With r²SCAN, we obtain for ordered Ga0.75Al0.25N (space group Cm, no. 8) a rms displacement along one axis at 0 K (Ga) of 0.035 Å, a rms displacement along one axis at 0 K (Al) of 0.042 Å and a rms displacement along one axis at 0 K (N) of 0.048 Å.

With r²SCAN, we obtain for SrGeS2 (space group Pm, no. 6) a rms displacement along one axis at 0 K (Sr) of 0.044 Å, a rms displacement along one axis at 0 K (Ge) of 0.047 Å and a rms displacement along one axis at 0 K (S) of 0.055 Å.

Calculations on ZnSnSbP (space group Cc) with r2SCAN+rVV10 yield a rms displacement along one axis at 0 K (Zn) of 0.048 Å, a rms displacement along one axis at 0 K (Sn) of 0.039 Å, a rms displacement along one axis at 0 K (Sb) of 0.039 Å and a rms displacement along one axis at 0 K (P) of 0.050 Å.

With r²SCAN, we obtain for Ga2SrS4 (space group I422, no. 97) a rms displacement along one axis at 0 K (Sr) of 0.048 Å, a rms displacement along one axis at 0 K (Ga) of 0.044 Å and a rms displacement along one axis at 0 K (S) of 0.054 Å.

With r²SCAN, we obtain for CdGeAsP (space group I212121) a rms displacement along one axis at 0 K (Cd) of 0.045 Å, a rms displacement along one axis at 0 K (Ge) of 0.041 Å, a rms displacement along one axis at 0 K (As) of 0.042 Å and a rms displacement along one axis at 0 K (P) of 0.050 Å.

Calculations on beta-V2Cu2O7 with r²SCAN yield a rms displacement along one axis at 0 K (Cu) of 0.044 Å, a rms displacement along one axis at 0 K (V) of 0.040 Å and a rms displacement along one axis at 0 K (O) of 0.065 Å.

With r2SCAN+rVV10, we obtain for ordered AgAlTe1.5S0.5 (space group C2, no. 5) a rms displacement along one axis at 0 K (Ag) of 0.054 Å, a rms displacement along one axis at 0 K (Al) of 0.055 Å, a rms displacement along one axis at 0 K (Te) of 0.042 Å and a rms displacement along one axis at 0 K (S) of 0.054 Å.

With r²SCAN, we obtain for ZnSiAs2 (space group R3m, no. 160) a rms displacement along one axis at 0 K (Zn) of 0.049 Å, a rms displacement along one axis at 0 K (Si) of 0.051 Å and a rms displacement along one axis at 0 K (As) of 0.042 Å.

Calculations on ordered AuTe0.5S0.5 (space group Cm, no. 8) with r2SCAN+rVV10 yield a rms displacement along one axis at 0 K (Au) of 0.039 Å, a rms displacement along one axis at 0 K (Te) of 0.038 Å and a rms displacement along one axis at 0 K (S) of 0.051 Å.

With r²SCAN, we obtain for Sr4Bi6O19 (space group I23) a rms displacement along one axis at 0 K (Sr) of 0.046 Å, a rms displacement along one axis at 0 K (Bi) of 0.028 Å and a rms displacement along one axis at 0 K (O) of 0.060 Å.

Calculations on CuBS2 (space group P21) with r²SCAN yield a rms displacement along one axis at 0 K (Cu) of 0.051 Å, a rms displacement along one axis at 0 K (B) of 0.064 Å and a rms displacement along one axis at 0 K (S) of 0.050 Å.

With r²SCAN, we obtain for Cu2ZnSnSe3S (space group Cm) a rms displacement along one axis at 0 K (Cu) of 0.054 Å, a rms displacement along one axis at 0 K (Zn) of 0.049 Å, a rms displacement along one axis at 0 K (Sn) of 0.039 Å, a rms displacement along one axis at 0 K (Se) of 0.043 Å and a rms displacement along one axis at 0 K (S) of 0.051 Å.

With r²SCAN, we obtain for Cu4In3AlSe8 (space group P1) a rms displacement along one axis at 0 K (Cu) of 0.055 Å, a rms displacement along one axis at 0 K (In) of 0.042 Å, a rms displacement along one axis at 0 K (Al) of 0.053 Å and a rms displacement along one axis at 0 K (Se) of 0.043 Å.

Calculations on Al4CdP4Se (space group R3m, no. 160) with r²SCAN yield a rms displacement along one axis at 0 K (Cd) of 0.046 Å, a rms displacement along one axis at 0 K (Al) of 0.052 Å, a rms displacement along one axis at 0 K (P) of 0.049 Å and a rms displacement along one axis at 0 K (Se) of 0.044 Å.

With r2SCAN+U, we obtain for Bi6CoO16S2 (space group C2, no. 5) a rms displacement along one axis at 0 K (Bi) of 0.032 Å, a rms displacement along one axis at 0 K (Co) of 0.047 Å, a rms displacement along one axis at 0 K (S) of 0.047 Å and a rms displacement along one axis at 0 K (O) of 0.067 Å.

With r²SCAN, we obtain for Sr3FeN3 (space group Cmcm) a rms displacement along one axis at 0 K (Sr) of 0.041 Å, a rms displacement along one axis at 0 K (Fe) of 0.040 Å and a rms displacement along one axis at 0 K (N) of 0.063 Å.

With r2SCAN+rVV10, we obtain for In4CdP4S (space group R3m, no. 160) a rms displacement along one axis at 0 K (Cd) of 0.046 Å, a rms displacement along one axis at 0 K (In) of 0.041 Å, a rms displacement along one axis at 0 K (P) of 0.050 Å and a rms displacement along one axis at 0 K (S) of 0.053 Å.

With r²SCAN, we obtain for Bi2La4O9 (space group P1, no. 1) a rms displacement along one axis at 0 K (La) of 0.034 Å, a rms displacement along one axis at 0 K (Bi) of 0.034 Å and a rms displacement along one axis at 0 K (O) of 0.065 Å.

With r2SCAN+rVV10, we obtain for SrCl2·6H2O (space group P321, no. 150) a rms displacement along one axis at 0 K (Sr) of 0.046 Å, a rms displacement along one axis at 0 K (O) of 0.078 Å, a rms displacement along one axis at 0 K (H) of 0.154 Å and a rms displacement along one axis at 0 K (Cl) of 0.068 Å.

With r2SCAN+rVV10, we obtain for AgCuZnGeTe4 (space group I-4) a rms displacement along one axis at 0 K (Ag) of 0.051 Å, a rms displacement along one axis at 0 K (Cu) of 0.052 Å, a rms displacement along one axis at 0 K (Zn) of 0.052 Å, a rms displacement along one axis at 0 K (Ge) of 0.044 Å and a rms displacement along one axis at 0 K (Te) of 0.041 Å.

Calculations on Mg4Se3S (space group R3m) with r2SCAN+rVV10 yield a rms displacement along one axis at 0 K (Mg) of 0.060 Å, a rms displacement along one axis at 0 K (Se) of 0.047 Å and a rms displacement along one axis at 0 K (S) of 0.055 Å.

With r²SCAN, we obtain for CaIrB2O6 (space group R-3, no. 148) a rms displacement along one axis at 0 K (Ca) of 0.047 Å, a rms displacement along one axis at 0 K (Ir) of 0.026 Å, a rms displacement along one axis at 0 K (B) of 0.051 Å and a rms displacement along one axis at 0 K (O) of 0.055 Å.

Calculations on alpha-LiIO3 with r²SCAN yield a rms displacement along one axis at 0 K (Li) of 0.090 Å, a rms displacement along one axis at 0 K (I) of 0.036 Å and a rms displacement along one axis at 0 K (O) of 0.065 Å.

With r²SCAN, we obtain for IrMgF6 (space group P312, no. 149) a rms displacement along one axis at 0 K (Mg) of 0.052 Å, a rms displacement along one axis at 0 K (Ir) of 0.029 Å and a rms displacement along one axis at 0 K (F) of 0.062 Å.